Computed values

[r²SCAN] (110)-oriented tetragonal intermetallic AgCu2Zn3 surface (P4/mmm), 4.0 Å film: mean nearest-neighbour (NN) spacing = 2.507 Å, slab thickness between the outermost nuclei = 2.220 Å, minimum interatomic distance = 2.459 Å